DFT results

At the BEEF-vdW on rescaled rev-vdW-DF2 geometries level, Al in place of one Ti atom 4.0 Å below the Al-terminated Al3Ti(110) surface (remark: the same calculation in rev-vdW-DF2 missed its lab check on pure metals) shows an E_f(Al_Ti) with respect to solid Al and Ti of 1.69 eV.
At the PBEsol on r2SCAN geometries level, Mg on Ta's site in amorphous TaN (mean over sites) (remark: not checked against measurements; a learned potential made the glass) shows a substitution energy with bulk Mg and bulk Ta as reference states of 0.77 eV.
At the r2SCAN+rVV10 on rescaled rev-vdW-DF2 geometries level, Cl occupying a single Ru vacancy in CsCl-type RuSi, 4.2 Å below the mixed Ru–Si termination of the (110) surface (remark: the same calculation in rev-vdW-DF2 missed its lab check on pure metals) shows a Cl_Ru defect formation energy with chemical potentials fixed by gas-phase HCl minus ½ H2 for Cl and the elemental solid for Ru of 6.90 eV.
According to r2SCAN+rVV10 on rescaled rev-vdW-DF2 geometries, C in place of one Co atom in the top plane of the Co/Si-terminated CoSi2(110) surface (remark: the same calculation in rev-vdW-DF2 missed its lab check on pure metals) has a substitutional formation energy (C from CH4(g) − 2 H2(g), Co to ferromagnetic solid Co) of 3.16 eV and an E_seg (vs. equivalent site 3.8 Å deep, negative when this site is preferred) of -1.12 eV.
According to RPBE on rescaled rev-vdW-DF2 geometries, substitutional F at the Si site 2.1 Å below the Sc-terminated ScSi(010) surface (axes c < a < b, F relaxes off the site) (remark: the same calculation in rev-vdW-DF2 missed its lab check on pure metals) has a F_Si defect formation energy with chemical potentials fixed by gas-phase HF minus ½ H2 for F and the elemental solid for Si of 0.46 eV and an E_seg (vs. equivalent site 5.4 Å deep, negative when this site is preferred) of -0.12 eV.
According to r2SCAN+rVV10 on rescaled rev-vdW-DF2 geometries, a single Ta-for-Mo substitution 5.0 Å under the terminating Si plane of tetragonal MoSi2(112) (remark: the same calculation in rev-vdW-DF2 missed its lab check on pure metals) has an E_f(Ta_Mo) with respect to solid Ta and Mo of 0.58 eV.
At the RPBE on rescaled rev-vdW-DF2 geometries level, a single Nb dopant replacing a host atom 2.1 Å under the Mo(110) surface (remark: the same calculation in rev-vdW-DF2 missed its lab check on pure metals) shows an E_f(Nb_Mo) with respect to solid Nb and Mo of -0.37 eV and an E_seg (vs. equivalent site 4.4 Å deep, negative when this site is preferred) of 0.02 eV.
At the RPBE on rescaled rev-vdW-DF2 geometries level, a single Mg dopant replacing a host atom 5.4 Å under the Cu(100) surface (remark: the same calculation in rev-vdW-DF2 missed its lab check on pure metals) shows an E_f(Mg_Cu) with respect to solid Mg and Cu of -0.13 eV.
According to rev-vdW-DF2, Rh(211) (stepped surface) with I on one top-plane Rh site (optimized geometry has I off its nominal site) (remark: this method missed its lab check on pure metals) has an I_Rh defect formation energy with chemical potentials fixed by gas-phase HI minus ½ H2 for I and the elemental solid for Rh of -2.16 eV and an E_seg (vs. equivalent site 4.5 Å deep, negative when this site is preferred) of -4.51 eV.
According to rev-vdW-DF2, substitutional As at the Ta site 0.8 Å below the Si-terminated TaSi2(10-12) surface (optimized geometry has As off its nominal site) (remark: this method missed its lab check on pure metals) has a substitutional impurity formation energy (μ_As set by gaseous AsH3 minus 3/2 H2, μ_Ta by bulk solid Ta) of 0.69 eV.
According to RPBE on rescaled rev-vdW-DF2 geometries, Mg in place of one Co atom 1.9 Å below the ferromagnetic Co(0001) surface (remark: the same calculation in rev-vdW-DF2 missed its lab check on pure metals) has an E_sub (Mg from Mg(s), Co to FM Co(s)) of 0.80 eV and an E_seg (vs. equivalent site 4.0 Å deep, negative when this site is preferred) of 0.06 eV.
According to BEEF-vdW on rescaled rev-vdW-DF2 geometries, Rh in place of one Si atom in the top plane of the Si-terminated C54-TiSi2(111) surface (axes a < b < c) (remark: the same calculation in rev-vdW-DF2 missed its lab check on pure metals; the clean surface is partly reconstructed) has an E_f(Rh_Si) with respect to solid Rh and Si of 0.25 eV and an E_seg (vs. equivalent site 4.4 Å deep, negative when this site is preferred) of -0.28 eV.
According to RPBE on rescaled rev-vdW-DF2 geometries, the RhAl(110) slab with one Sn atom substituted at the Rh site 2.3 Å below its Al/Rh-terminated surface (remark: the same calculation in rev-vdW-DF2 missed its lab check on pure metals; metastable, as a structure with a displaced host atom lies over 1 eV lower) has a substitutional energy of Sn at the Rh site (reference states: crystalline α-Sn and Rh) of 3.45 eV and an E_seg (vs. equivalent site 4.3 Å deep, negative when this site is preferred) of -0.98 eV.
According to rev-vdW-DF2, the NiAl(110) slab with one N atom substituted at the Ni site 2.1 Å below its Al/Ni-terminated surface (optimized geometry has N off its nominal site) (remark: this method missed its lab check on pure metals; metastable, as the impurity lies lower away from the site) has a reaction energy for substituting N for Ni, consuming NH3(g) and releasing 3/2 H2(g) and ferromagnetic Ni(s) of 2.07 eV and an E_seg (vs. equivalent site 4.2 Å deep, negative when this site is preferred) of 0.01 eV.
At the rev-vdW-DF2 level, the As_Ni defect 3.3 Å beneath the Ni/Si-terminated (010) surface of NiSi (lattice parameters b < a < c) (remark: this method missed its lab check on pure metals) shows a reaction energy for substituting As for Ni, consuming AsH3(g) and releasing 3/2 H2(g) and ferromagnetic Ni(s) of 2.54 eV and an E_seg (vs. equivalent site 5.0 Å deep, negative when this site is preferred) of -0.14 eV.
According to RPBE on rescaled rev-vdW-DF2 geometries, Al in place of one Ru atom 1.3 Å below the Al-terminated RuAl(100) surface (remark: the same calculation in rev-vdW-DF2 missed its lab check on pure metals) has an E_f(Al_Ru) with respect to solid Al and Ru of 1.08 eV and an E_seg (vs. equivalent site 4.3 Å deep, negative when this site is preferred) of 0.91 eV.